First-principles data

Formula	Case	Method	Remark	Result
single gas-phase pair of neutral Te and Cs atoms	lowest-energy state found, classical scattering from the repulsive branch, Te incident on Cs at rest, as a function of laboratory energy	scalar-relativistic r²SCAN	not checked against measurements	nuclear stopping cross section (at 196 eV) 637 eV Å²; nuclear stopping cross section (at 588 eV) 1170 eV Å²; nuclear stopping cross section (at 1960 eV) 2140 eV Å²; nuclear stopping cross section (at 5880 eV) 3380 eV Å²
single gas-phase pair of neutral Fe and W atoms	lowest-energy state found, classical scattering from the repulsive branch, Fe incident on W at rest, as a function of laboratory energy	scalar-relativistic r²SCAN	not checked against measurements	nuclear stopping cross section (at 130 eV) 179 eV Å²; nuclear stopping cross section (at 391 eV) 360 eV Å²; nuclear stopping cross section (at 1304 eV) 712 eV Å²; nuclear stopping cross section (at 3911 eV) 1190 eV Å²
single gas-phase pair of neutral Be and Os atoms	lowest-energy state found, classical scattering from the repulsive branch, Be incident on Os at rest, as a function of laboratory energy	scalar-relativistic r²SCAN	not checked against measurements	nuclear stopping cross section (at 105 eV) 21.2 eV Å²; nuclear stopping cross section (at 314 eV) 36.2 eV Å²; nuclear stopping cross section (at 1047 eV) 56.9 eV Å²; nuclear stopping cross section (at 3142 eV) 75.7 eV Å²
an isolated pair of neutral Mo and Tc atoms	lowest electronic state found, classical scattering by the repulsive part of the potential, Mo striking Tc at rest, by laboratory energy	scalar-relativistic r²SCAN	not checked against measurements	nuclear stopping cross section (at 198 eV) 430 eV Å²; nuclear stopping cross section (at 594 eV) 878 eV Å²; nuclear stopping cross section (at 1980 eV) 1730 eV Å²; nuclear stopping cross section (at 5940 eV) 2760 eV Å²
an isolated pair of neutral Ne and Si atoms	lowest electronic state found, classical scattering by the repulsive part of the potential, Ne striking Si at rest, by laboratory energy	scalar-relativistic r²SCAN	not checked against measurements	nuclear stopping cross section (at 172 eV) 184 eV Å²; nuclear stopping cross section (at 516 eV) 319 eV Å²; nuclear stopping cross section (at 1719 eV) 434 eV Å²; nuclear stopping cross section (at 5156 eV) 518 eV Å²
single gas-phase pair of neutral Sc atoms	lowest electronic state found, classical scattering by the repulsive part of the potential, Sc striking Sc at rest, by laboratory energy	scalar-relativistic r²SCAN	not checked against measurements	nuclear stopping cross section (at 200 eV) 333 eV Å²; nuclear stopping cross section (at 600 eV) 577 eV Å²; nuclear stopping cross section (at 2000 eV) 964 eV Å²; nuclear stopping cross section (at 6000 eV) 1330 eV Å²
single gas-phase pair of neutral He and Pd atoms	lowest-energy state found, classical scattering from the repulsive branch, He incident on Pd at rest, as a function of laboratory energy	scalar-relativistic r²SCAN	not checked against measurements	nuclear stopping cross section (at 104 eV) 10.9 eV Å²; nuclear stopping cross section (at 311 eV) 17.1 eV Å²; nuclear stopping cross section (at 1038 eV) 24.3 eV Å²; nuclear stopping cross section (at 3113 eV) 26.4 eV Å²
an isolated pair of neutral He and Cr atoms	lowest electronic state found, classical scattering by the repulsive part of the potential, Cr striking He at rest, by laboratory energy	scalar-relativistic r²SCAN	not checked against measurements	nuclear stopping cross section (at 1399 eV) 228 eV Å²; nuclear stopping cross section (at 4197 eV) 318 eV Å²; nuclear stopping cross section (at 13991 eV) 408 eV Å²; nuclear stopping cross section (at 41972 eV) 402 eV Å²
an isolated pair of neutral Al and Au atoms	lowest electronic state found, classical scattering by the repulsive part of the potential, Al striking Au at rest, by laboratory energy	scalar-relativistic r²SCAN	not checked against measurements	nuclear stopping cross section (at 114 eV) 95.9 eV Å²; nuclear stopping cross section (at 341 eV) 178 eV Å²; nuclear stopping cross section (at 1137 eV) 308 eV Å²; nuclear stopping cross section (at 3411 eV) 466 eV Å²
single gas-phase pair of neutral Te and Ba atoms	lowest-energy state found, classical scattering from the repulsive branch, Te incident on Ba at rest, as a function of laboratory energy	scalar-relativistic r²SCAN	not checked against measurements	nuclear stopping cross section (at 193 eV) 628 eV Å²; nuclear stopping cross section (at 579 eV) 1150 eV Å²; nuclear stopping cross section (at 1929 eV) 2100 eV Å²; nuclear stopping cross section (at 5788 eV) 3310 eV Å²
an isolated pair of neutral Mg and Zn atoms	lowest electronic state found, classical scattering by the repulsive part of the potential, Mg striking Zn at rest, by laboratory energy	scalar-relativistic r²SCAN	not checked against measurements	nuclear stopping cross section (at 137 eV) 156 eV Å²; nuclear stopping cross section (at 412 eV) 278 eV Å²; nuclear stopping cross section (at 1372 eV) 445 eV Å²; nuclear stopping cross section (at 4115 eV) 612 eV Å²
an isolated pair of neutral Sr and In atoms	lowest electronic state found, classical scattering by the repulsive part of the potential, In striking Sr at rest, by laboratory energy	scalar-relativistic r²SCAN	not checked against measurements	nuclear stopping cross section (at 231 eV) 597 eV Å²; nuclear stopping cross section (at 693 eV) 1100 eV Å²; nuclear stopping cross section (at 2310 eV) 2050 eV Å²; nuclear stopping cross section (at 6931 eV) 3240 eV Å²
single gas-phase pair of neutral Ar and Y atoms	lowest-energy state found, classical scattering from the repulsive branch, Y incident on Ar at rest, as a function of laboratory energy	scalar-relativistic r²SCAN	not checked against measurements	nuclear stopping cross section (at 323 eV) 605 eV Å²; nuclear stopping cross section (at 968 eV) 1050 eV Å²; nuclear stopping cross section (at 3226 eV) 1690 eV Å²; nuclear stopping cross section (at 9677 eV) 2420 eV Å²
single gas-phase pair of neutral Ga and Se atoms	lowest-energy state found, classical scattering from the repulsive branch, Ga incident on Se at rest, as a function of laboratory energy	scalar-relativistic r²SCAN	not checked against measurements	nuclear stopping cross section (at 188 eV) 354 eV Å²; nuclear stopping cross section (at 565 eV) 670 eV Å²; nuclear stopping cross section (at 1883 eV) 1260 eV Å²; nuclear stopping cross section (at 5649 eV) 1950 eV Å²
single gas-phase pair of neutral He and Cu atoms	lowest-energy state found, classical scattering from the repulsive branch, Cu incident on He at rest, as a function of laboratory energy	scalar-relativistic r²SCAN	not checked against measurements	nuclear stopping cross section (at 1688 eV) 217 eV Å²; nuclear stopping cross section (at 5063 eV) 315 eV Å²; nuclear stopping cross section (at 16876 eV) 423 eV Å²; nuclear stopping cross section (at 50629 eV) 458 eV Å²
single gas-phase pair of neutral Cl and Ca atoms	lowest-energy state found, classical scattering from the repulsive branch, Cl incident on Ca at rest, as a function of laboratory energy	scalar-relativistic r²SCAN	not checked against measurements	nuclear stopping cross section (at 188 eV) 328 eV Å²; nuclear stopping cross section (at 565 eV) 564 eV Å²; nuclear stopping cross section (at 1885 eV) 845 eV Å²; nuclear stopping cross section (at 5654 eV) 1100 eV Å²
single gas-phase pair of neutral N and Na atoms	lowest-energy state found, classical scattering from the repulsive branch, Na incident on N at rest, as a function of laboratory energy	scalar-relativistic r²SCAN	not checked against measurements	nuclear stopping cross section (at 264 eV) 199 eV Å²; nuclear stopping cross section (at 792 eV) 309 eV Å²; nuclear stopping cross section (at 2641 eV) 434 eV Å²; nuclear stopping cross section (at 7924 eV) 459 eV Å²
an isolated pair of neutral Ag and Hf atoms	lowest electronic state found, classical scattering by the repulsive part of the potential, Ag striking Hf at rest, by laboratory energy	scalar-relativistic r²SCAN	not checked against measurements	nuclear stopping cross section (at 160 eV) 379 eV Å²; nuclear stopping cross section (at 481 eV) 747 eV Å²; nuclear stopping cross section (at 1604 eV) 1470 eV Å²; nuclear stopping cross section (at 4813 eV) 2500 eV Å²
single gas-phase pair of neutral Pd and Ir atoms	lowest-energy state found, classical scattering from the repulsive branch, Ir incident on Pd at rest, as a function of laboratory energy	scalar-relativistic r²SCAN	not checked against measurements	nuclear stopping cross section (at 281 eV) 652 eV Å²; nuclear stopping cross section (at 842 eV) 1310 eV Å²; nuclear stopping cross section (at 2806 eV) 2610 eV Å²; nuclear stopping cross section (at 8419 eV) 4450 eV Å²
single gas-phase pair of neutral Sr and Re atoms	lowest-energy state found, classical scattering from the repulsive branch, Sr incident on Re at rest, as a function of laboratory energy	scalar-relativistic r²SCAN	not checked against measurements	nuclear stopping cross section (at 147 eV) 318 eV Å²; nuclear stopping cross section (at 441 eV) 625 eV Å²; nuclear stopping cross section (at 1471 eV) 1190 eV Å²; nuclear stopping cross section (at 4412 eV) 1980 eV Å²
single gas-phase pair of neutral P and Co atoms	lowest-energy state found, classical scattering from the repulsive branch, P incident on Co at rest, as a function of laboratory energy	scalar-relativistic r²SCAN	not checked against measurements	nuclear stopping cross section (at 153 eV) 194 eV Å²; nuclear stopping cross section (at 458 eV) 361 eV Å²; nuclear stopping cross section (at 1526 eV) 608 eV Å²; nuclear stopping cross section (at 4577 eV) 848 eV Å²
an isolated pair of neutral Ti and Co atoms	lowest electronic state found, classical scattering by the repulsive part of the potential, Ti striking Co at rest, by laboratory energy	scalar-relativistic r²SCAN	not checked against measurements	nuclear stopping cross section (at 181 eV) 255 eV Å²; nuclear stopping cross section (at 544 eV) 481 eV Å²; nuclear stopping cross section (at 1812 eV) 891 eV Å²; nuclear stopping cross section (at 5437 eV) 1370 eV Å²
single gas-phase pair of neutral Rh and Ir atoms	lowest-energy state found, classical scattering from the repulsive branch, Ir incident on Rh at rest, as a function of laboratory energy	scalar-relativistic r²SCAN	not checked against measurements	nuclear stopping cross section (at 287 eV) 638 eV Å²; nuclear stopping cross section (at 860 eV) 1300 eV Å²; nuclear stopping cross section (at 2868 eV) 2620 eV Å²; nuclear stopping cross section (at 8604 eV) 4460 eV Å²
single gas-phase pair of neutral K and Cd atoms	lowest-energy state found, classical scattering from the repulsive branch, K incident on Cd at rest, as a function of laboratory energy	scalar-relativistic r²SCAN	not checked against measurements	nuclear stopping cross section (at 135 eV) 223 eV Å²; nuclear stopping cross section (at 404 eV) 396 eV Å²; nuclear stopping cross section (at 1348 eV) 705 eV Å²; nuclear stopping cross section (at 4043 eV) 1050 eV Å²
single gas-phase pair of neutral W atoms	lowest electronic state found, classical scattering by the repulsive part of the potential, W striking W at rest, by laboratory energy	scalar-relativistic r²SCAN	not checked against measurements	nuclear stopping cross section (at 200 eV) 492 eV Å²; nuclear stopping cross section (at 600 eV) 1030 eV Å²; nuclear stopping cross section (at 2000 eV) 2110 eV Å²; nuclear stopping cross section (at 6000 eV) 3780 eV Å²
single gas-phase pair of neutral Mo and Pd atoms	lowest-energy state found, classical scattering from the repulsive branch, Pd incident on Mo at rest, as a function of laboratory energy	scalar-relativistic r²SCAN	not checked against measurements	nuclear stopping cross section (at 211 eV) 484 eV Å²; nuclear stopping cross section (at 633 eV) 960 eV Å²; nuclear stopping cross section (at 2109 eV) 1880 eV Å²; nuclear stopping cross section (at 6327 eV) 3060 eV Å²
single gas-phase pair of neutral Ni and Y atoms	lowest-energy state found, classical scattering from the repulsive branch, Ni incident on Y at rest, as a function of laboratory energy	scalar-relativistic r²SCAN	not checked against measurements	nuclear stopping cross section (at 166 eV) 290 eV Å²; nuclear stopping cross section (at 498 eV) 562 eV Å²; nuclear stopping cross section (at 1660 eV) 1080 eV Å²; nuclear stopping cross section (at 4981 eV) 1700 eV Å²
single gas-phase pair of neutral Ni and Lu atoms	lowest-energy state found, classical scattering from the repulsive branch, Lu incident on Ni at rest, as a function of laboratory energy	scalar-relativistic r²SCAN	not checked against measurements	nuclear stopping cross section (at 398 eV) 585 eV Å²; nuclear stopping cross section (at 1194 eV) 1160 eV Å²; nuclear stopping cross section (at 3981 eV) 2290 eV Å²; nuclear stopping cross section (at 11943 eV) 3860 eV Å²
single gas-phase pair of neutral Br and Hg atoms	lowest-energy state found, classical scattering from the repulsive branch, Hg incident on Br at rest, as a function of laboratory energy	scalar-relativistic r²SCAN	not checked against measurements	nuclear stopping cross section (at 351 eV) 729 eV Å²; nuclear stopping cross section (at 1053 eV) 1420 eV Å²; nuclear stopping cross section (at 3510 eV) 2720 eV Å²; nuclear stopping cross section (at 10531 eV) 4470 eV Å²
an isolated pair of neutral Xe and Hg atoms	lowest electronic state found, classical scattering by the repulsive part of the potential, Xe striking Hg at rest, by laboratory energy	scalar-relativistic r²SCAN	not checked against measurements	nuclear stopping cross section (at 165 eV) 484 eV Å²; nuclear stopping cross section (at 496 eV) 948 eV Å²; nuclear stopping cross section (at 1655 eV) 1840 eV Å²; nuclear stopping cross section (at 4964 eV) 3080 eV Å²
single gas-phase pair of neutral C and S atoms	lowest-energy state found, classical scattering from the repulsive branch, S incident on C at rest, as a function of laboratory energy	scalar-relativistic r²SCAN	not checked against measurements; the basis may hold a barely bound electron too tightly	nuclear stopping cross section (at 11008 eV) 668 eV Å²
an isolated pair of neutral Ga and Hf atoms	lowest electronic state found, classical scattering by the repulsive part of the potential, Hf striking Ga at rest, by laboratory energy	scalar-relativistic r²SCAN	not checked against measurements	nuclear stopping cross section (at 356 eV) 642 eV Å²; nuclear stopping cross section (at 1068 eV) 1230 eV Å²; nuclear stopping cross section (at 3560 eV) 2330 eV Å²; nuclear stopping cross section (at 10680 eV) 3930 eV Å²